compound, space group, method, repulsion by spin fluctuations μₛ
trigonal Fe2Si3, P-3m1, DFT-LDA, 0.38